zeta-diniobium pentoxide, La-for-Nb substitution / r²SCAN with HSE06 band edges (remark: less sure for a partly filled d or f shell; the host's gap is unsure) / transition level above valence band (0/-2): 1.74 eV / transition level below conduction band (0/-2): 2.32 eV
h-BN in P63/mmc, B on N's site, at the measured lattice, charge -1, spin 1/2, about C3v symmetry, nucleus: B with 3 B at 1.57 Å, part of the defect and with the most spin / hybrid DFT (HSE06) (remark: in a test radical the isotropic part was over 25% off the all-electron value) / principal ¹¹B hyperfine value (smallest in size): 1.33 MHz / principal ¹¹B hyperfine value (middle in size): 1.33 MHz / principal ¹¹B hyperfine value (largest in size): 74.4 MHz / core-polarization part of the isotropic ¹¹B hyperfine coupling: -29.1 MHz
rutile GeO2 in P42/mnm, As on Ge's site next to As on Ge's site, charge 0 / DFT (r2SCAN) / Bader charge of Ge (mean over 2 atoms 4.4 Å from the defect's centre): 2.58 e
amorphous Ga-Zn mixed oxide with a molar Ga-to-Zn ratio of 2:1, O atom (bonded to 4 Ga; 2.86 Å from the defect) at an O vacancy holding one H (charge -1; as H on metal; the missing O was bonded to 2 Ga and 1 Zn; nearest metals Ga at 1.8 Å, Ga at 1.9 Å, Ga at 3.1 Å, Ga at 3.1 Å and Zn at 3.3 Å) / DFT (r2SCAN) (remark: not checked against measurements; a learned potential made the glass; metals trap two of the electrons; without the cell's charged background, about 0.2 eV higher per unit of positive charge; with the core hole its sign may differ) / initial-state O 1s binding-energy shift (relative to its element's mean in the defect-free film): 0.50 eV / initial-state O 1s binding-energy shift (relative to the same atom without the defect): 0.28 eV